Calculated properties

HexSH adsorbed on bare Cu(111) (adsorbed as the whole molecule, 0.67 per square nanometre) was studied in vdW-DF2, where its shortest S(adsorbate)-Cu(surface) bond length equals 2.58 Å.